Calculated properties

compound; case; functional; remark; result
Y-substituted wurtzite Al0.75Sc0.25N (16.7% cation-site substitution); stress-free, one quasi-random Al28Sc12Y8N48 cell; r²SCAN+rVV10; not checked against measurements; "lattice constant a 3.352 Å; lattice constant c 5.059 Å"
2H-aluminum nitride; hydrogen-vacancy pair (H_i–V_Al), charge -2, Cs symmetry, local vibrational mode: the 2nd highest of 3, a bend or wag of H across its bond to N; r²SCAN; -; "share of the mode's kinetic energy (on the defect's H) 0.84; share of the mode's kinetic energy (on an N 1.03 Å from the defect's H) 0.10; angle of the motion from the c axis (for the defect's H) 19 degrees"
freestanding (010)-oriented monoclinic ZrO2 (P21/c) thin film with a thickness of 6 cation layers; at +3% biaxial strain, bare; r²SCAN+rVV10; not checked against measurements; "in-plane stress along the cell's 5.28 Å edge (of the equally strained bulk crystal, positive if tensile) 8.53 GPa; in-plane stress perpendicular to the cell's 5.28 Å edge (of the equally strained bulk crystal, positive if tensile) 6.73 GPa; in-plane shear stress magnitude along the cell's 5.28 Å edge (of the equally strained bulk crystal) 1.05 GPa; surface stress along the cell's 5.28 Å edge (positive if tensile) 3.69 N/m; surface stress perpendicular to the cell's 5.28 Å edge (positive if tensile) 7.93 N/m; magnitude of the shear surface stress along the cell's 5.28 Å edge 0.35 N/m"
tetragonal lead titanate; copper substitutional on lead (Cu_Pb); r²SCAN with HSE06 band edges; "such peaks were too low in GaN; this method missed its lab check on levels"; emission peak if radiative (hole capture at charge -1) 1.13 eV
amorphous In-Ga-Zn-O (In:Ga:Zn = 3:2:1); "O vacancy holding one H (charge 0; as H on metal; the missing O was bonded to 1 In, 1 Ga and 1 Zn; nearest metals Ga at 1.9 Å, In at 2.0 Å, Zn at 2.3 Å, In at 2.8 Å and Ga at 3.0 Å)"; LAK on r²SCAN geometries; "not checked against measurements; a learned potential made the glass; it may ionize in a larger cell; this form is never the stable one in HSE06"; "standard deviation of the whole ESR pattern from In, Ga and H hyperfine splittings 493.6 mT; standard deviation of the whole ESR pattern from In, Ga and H hyperfine splittings (without the nucleus that adds most) 80.1 mT; participation ratio of the spin (as a share of a cell of about 170 atoms) 0.037"
2H-tungsten diselenide; chromium in an interstitial position (Cr_i); DD-RSH-CAM; "a lower state may be missing; a charge may not be stable; this method missed its lab check"; highest stable charge 2 e
polar o-phase (Pca21) HfO2 (001) film with 6 layers of metal ions and vacuum on both sides; polar axis c, at +1.5% biaxial strain, with 1 × (OH⁻ added on the positive face and H⁺ added on the negative face) per 27 Å² cell; one-shot HSE06 on r²SCAN+rVV10 orbitals and geometries; "not checked against measurements; rough, as the bare film leaves this phase"; energy change from the bare film (per pair of charges put on the faces, taking up H2O, negative if favorable) -0.472 eV
gaseous RuHF3⁺; doublet, cation of: trifluorohydridoruthenium; ωB97X-D3(BJ); -; "Hirshfeld charge on the Ru atom 1.09 e; Hirshfeld charge on the H atom 0.10 e; least positive Hirshfeld charge on one F atom -0.09 e; most positive Hirshfeld charge on one F atom -0.05 e; Hirshfeld spin population on the Ru atom 0.78; Hirshfeld spin population on the H atom 0.00"
amorphous In-Ga-Zn-O (In:Ga:Zn = 1:3:2); "O atom (bonded to 1 In, 1 Ga and 1 Zn; 3.73 Å from the defect) at interstitial H (charge -1; as a hydroxyl; nearest metals Zn at 2.6 Å, In at 2.6 Å, In at 2.7 Å, Ga at 3.0 Å and Ga at 3.1 Å)"; HSE06 on r²SCAN geometries; "such values missed their lab check; a learned potential made the glass; metals trap two of the electrons, and in HSE06 such forms are almost never as stable as charge +1"; quadrupole coupling C_Q of ¹⁷O 5.44 MHz
Ga-substituted wurtzite Al0.83Sc0.17N (33.3% cation-site substitution); stress-free, one quasi-random Al24Ga16Sc8N48 cell, single domain; DFT-LDA; not checked against measurements; "piezoelectric constant e33 1.68 C/m²; piezoelectric constant e31 -0.65 C/m²; piezoelectric constant e15 -0.34 C/m²; piezoelectric constant e31,f of a clamped film -1.35 C/m²"
cyclo[CCH2CH2CHCHCH2CH2CH](ads) + O(ads) → cyclo[CCH2CH2CHCHCHCH2CH](ads) + OH(ads) on Rh(211); -; RPBE//rev-vdW-DF2; a lower path, on which other bonds change too, may exist; activation barrier from the separately adsorbed reactants 1.81 eV
decomposition step of surface-bound cyclic CH2CH2CH2CH2CH to cyclic CH2CH2CH2CHCH plus adsorbed H on Mo(111); -; harmonic transition-state theory on r²SCAN+rVV10//rev-vdW-DF2; the same calculation in rev-vdW-DF2 missed its lab check on barriers; "log10 of the forward rate constant in s⁻¹ (200 °C) 10.9; log10 of the forward rate constant in s⁻¹ (300 °C) 11.3; log10 of the forward rate constant in s⁻¹ (400 °C) 11.6; log10 of the backward rate constant in s⁻¹ (300 °C, per site at unit coverages) 4.7"
low-density amorphous InGaZnO4 (4.75 g/cm³); "O atom (bonded to 1 Ga and 2 Zn; to 1 In, 1 Ga and 1 Zn without the defect; 2.35 Å from the defect) at an O vacancy (charge +2; the missing O was bonded to 2 In and 2 Zn; nearest metals Zn at 1.9 Å, Zn at 2.3 Å, In at 2.3 Å, In at 3.0 Å and Zn at 3.3 Å)"; r²SCAN; "not checked against measurements; a learned potential made the glass; the structure isn't a minimum in HSE06; includes a lasting rearrangement of the glass; without the cell's charged background, about 0.2 eV higher per unit of positive charge; with the core hole its sign may differ"; "initial-state O 1s binding-energy shift (relative to its element's mean in the defect-free film) -0.23 eV; initial-state O 1s binding-energy shift (relative to the same atom without the defect) 0.10 eV"
bare α-Al2O3(0001); "Mo atom (in Cl4Mo; bonded to 4 Cl, and to 3 O of the surface) of the adsorbed product of the step MoCl5 → MoCl4* + Cl*, coverage 0.73 per nm²"; PBEsol ΔSCF on r²SCAN+rVV10 geometries; "not checked against measurements; the product may have lower forms; less sure, as electrons probably drifted into a level that the hole pulls down; about the mean of a spin-split line; functionals disagree widely; less sure for a transition metal in a compound"; core-level Mo 3d5/2 binding-energy shift (relative to Mo bonded to 6 C in gaseous hexacarbonylmolybdenum) 1.59 eV
amorphous TiO2 with 4.1 OH per nm²; reaction O-H* + RuCpEt(CO)2 → O-Ru(C5H5)(CO)2* + C2H6 (RuCpEt(CO)2 = dicarbonyl(cyclopentadienyl)(ethyl)ruthenium), 1.46 nm² cell, gas at 10 Pa; transition-state theory on optB88-vdW//r²SCAN+rVV10; "not checked against measurements; one patch of a glass that a learned potential made"; "Arrhenius activation energy of desorption of the gaseous product (250 °C) 0.28 eV; log10 of the rate constant of desorption of the gaseous product in s⁻¹ (250 °C) 11.7"
the gas-phase reaction NbF5(SMe2) → NbF5 + Me2S; -; CCSD(T)//PBE0-D3(BJ); not checked against measurements; bond dissociation enthalpy at 298 K 91.4 kJ/mol
clean Ru(0001); "reaction Ru(dmbd)(CO)3 → C9H9O3Ru* + H* (by C-H scission; Ru(dmbd)(CO)3 = tricarbonyl(2,3-dimethylbutadiene)ruthenium) at a full inhibitor layer of acetylacetone (enol) (bound by Hacac → C5H7O2* + ½ H2; 2.5 per nm²), 1.57 nm² cell"; optB88-vdW//r²SCAN+rVV10; "not checked against measurements; an unconfirmed saddle; its electronic state is in doubt"; "transition-state energy (relative to the separated reactants) 1.00 eV; activation barrier (from the adsorbed state) 1.94 eV; shift of the transition-state energy by the inhibitor (inhibited less uninhibited surface, each at its best site) 3.87 eV"
the reaction SiO* → O* + Si* on Al-terminated Al3Ti(110); -; rev-vdW-DF2; not checked against measurements; reaction energy (each species adsorbed separately) -0.85 eV
reaction N2* → 2 N* on Si-terminated CoSi2(111) precovered with 16.1 Si per nm²; 1.12 nm² cell; rev-vdW-DF2; the surface itself rearranges; "N-N distance in the transition state (breaking bond) 1.89 Å; magnitude of the transition state's imaginary frequency (rigid slab) 408 cm-1; net Bader charge on the adsorbate in the transition state -3.40 e; zero-point correction to the forward barrier 0.00 eV"
R-stacked bilayer MoSe2 halfway between the AbA BcB and AbA CaC stackings; at -4% biaxial strain, sites lettered from the bottom, anions in capitals; r²SCAN+rVV10; not checked against measurements; "energy relative to AbA BcB stacking 12.37 meV per unit cell; interlayer spacing between the facing atomic planes 3.430 Å"
CH3C(O)2CHC(CH3)O(ad) → acac(ad) + O(ad) on copper (111); acac: acetylacetonate; rev-vdW-DF2; -; "C-O distance in the transition state (breaking bond) 1.76 Å; magnitude of the transition state's imaginary frequency (rigid slab) 364 cm-1; net Bader charge on the adsorbate in the transition state -1.67 e; zero-point correction to the forward barrier -0.04 eV"
Zn migration in bulk fcc Al; -; RPBE; the same calculation in r2SCAN missed its lab check; activation energy including any defect formation 1.17 eV
O interstitial in 2:3:1 (In:Ga:Zn) amorphous In-Ga-Zn oxide; at a site where it rests at charge 0 as a peroxide ion, with O bonded to Ga at 1.94 Å, In at 2.12 Å, and O bonded to Ga at 2.00 Å, In at 2.61 Å; DD-PBE0; "a learned potential made the glass; not checked against measurements, and a related check on crystals missed; a single hole may be bound too weakly; one site in one model; includes a lasting rearrangement of the glass"; effective correlation energy U -0.78 eV
an isolated pair of neutral F and Sc atoms; lowest electronic state found; scalar-relativistic r²SCAN; -; energy of the next electron configuration found above the lowest (1.5 Å apart) 0.06 eV
reaction Ti(cyclo[CCHCHCHCHCH])* → Ti* + cyclo[CCHCHCHCHCH]* on Al-terminated γ-TiAl(110); -; harmonic transition-state theory on RPBE//rev-vdW-DF2; "may include the slab's own magnetism; no saddle was found on the path"; "log10 of the forward rate constant in s⁻¹ (200 °C) -1.4; log10 of the forward rate constant in s⁻¹ (300 °C) 1.4; log10 of the forward rate constant in s⁻¹ (400 °C) 3.4"
pristine W(110) compared with an amorphous Si3N4 surface carrying 4.3 NH2 and 4.3 NH groups per nm²; "initial uptake of HfCl4 after the inhibitor benzenethiol (100 Pa; a layer with a one-molecule gap in each cell wherever it stays), precursor at 10 Pa"; transition-state theory on optB88-vdW//r²SCAN+rVV10 (no better than guessing on published processes); "r2SCAN+rVV10 missed its lab check on sticking probabilities; first steps on ideal surfaces, not a film's selectivity; one patch of a glass that a learned potential made; the slab has a lower form; this approach missed its lab check on selectivity; uptake on Si3N4 may be too high; uptake on W(110) may be too high"; "log10 of the uptake rate on W(110) over that on Si3N4 (150 °C) 0.0; log10 of the uptake rate on W(110) over that on Si3N4 (250 °C) 0.0; log10 of the uptake rate on W(110) over that on Si3N4 (350 °C) 6.9"
gas-phase DEA pathway from Fe(CO)2(NO)2 to the fragment anion NO⁻ and its neutral counterpart Fe(CO)2(NO); -; r²SCAN-D4//ωB97X-D3(BJ); not checked against measurements; thermochemical threshold energy at 0 K 2.26 eV
H-containing amorphous SiBCN (8 at.% H, simulated as Si28B24N54C8H10); one CO molecule, at one cell's lowest site, centred 3.12 Å from the nearest atom of the undisturbed glass, closest contact C to H 2.69 Å, at rest; r²SCAN+rVV10; "the glass is a bond-switching model; for the intact gas, which may also react with the glass"; "Bader charge of the molecule -0.03 e; bond length in the molecule 1.133 Å; largest displacement of an atom of the glass 0.04 Å; strain energy of the glass 0.03 eV"
gas-phase dissociation SiPh(OMe)⁺ → SiPh + OCH3⁺ (rearranged); -; ωB97M-V//ωB97X-D3(BJ); not checked against measurements; dissociation energy at 0 K 4.14 eV
β-Si3N4(0001) with 6.0 NH2 and 6.0 NH per nm²; "surface N atom (bonded to 2 Si, and to Si of the adsorbate; 1.4 Å below the adsorbate-free surface's top heavy atom) beside the adsorbed product of the step N-H* + N-Si(SiCl3)Cl2* → (N)2Si(SiCl3)Cl* + HCl (earlier: Si2Cl6 binds at N-H and loses Cl as HCl; SiCl3 = trichlorosilyl), coverage 0.67 per nm²"; r²SCAN ΔSCF on r²SCAN+rVV10 geometries; "its lab check passed, but had no case like this; the product may have lower forms"; "core-level N 1s binding energy (from the vacuum level of the adsorbate-free surface, calibrated to one measured line) 401.06 eV; core-level N 1s binding-energy shift (relative to the substrate's own line) 0.64 eV; initial-state part of the N 1s shift (relative to the substrate's own line) 0.65 eV; final-state (screening) part of the N 1s shift (relative to the substrate's own line) -0.01 eV"
clean Co(0001); "surface Co atom (bonded to 9 Co, and to Mo of the adsorbate; 0.2 Å below the adsorbate-free surface's top heavy atom) beside the adsorbed product of the step MoOCl4 → MoOCl3* + Cl*, coverage 1.19 per nm²"; PBEsol ΔSCF on r²SCAN+rVV10 geometries; "its lab check passed, but had no case like this; its calibration, in a metal, may not carry over; the product may have lower forms; about the mean of a spin-split line"; core-level Co 2p3/2 binding energy (from the Fermi level, calibrated to one measured line) 778.49 eV
amorphous In-Ga-Zn-O (In:Ga:Zn = 4:1:1); "O atom (bonded to 2 In and 2 Ga; 2.93 Å from the defect) at an O vacancy holding one H (charge -1; as H on metal; the missing O was bonded to 3 In and 1 Zn; nearest metals Ga at 1.7 Å, In at 1.7 Å, In at 2.5 Å, In at 2.9 Å and Zn at 3.2 Å)"; HSE06 on r²SCAN geometries; "such values missed their lab check; a learned potential made the glass; metals trap two of the electrons, and in HSE06 such forms are almost never as stable as charge +1"; quadrupole coupling C_Q of ¹⁷O 3.38 MHz